Computed values

We ran SCAN+rVV10 on rhombohedral Cl1 Li2 O6 Sc1 [R$\bar{3}$, rhombohedral] and found that its directionally averaged hole effective mass (harmonic mean) is 2.245 mₑ.
When orthorhombic Ag2 Au2 Ba1 Mg4 Sr1 [Amm2, orthorhombic] is calculated with HSE06, the formation energy per atom is -0.40 eV/atom.
We ran HSE12s on tetragonal As1 Ga5 N4 [I$\bar{4}$m2, tetragonal] and found that its electronic density of states near the Fermi level (within about 0.2 eV) is 0.052 states/eV per atom.
We ran HSE06 on Cs2Li4PSb [Pmm2] and found that its calculated band gap E$_g$ is 1.24 eV.